Simulation summary

r²SCAN+rVV10 run on Zr2N2Te (C2/c) finished: V/N = 19 Å3/atom
DFT (r2SCAN) run on Ca4As2Se (R-3m) finished: V/N = 28 Å3/atom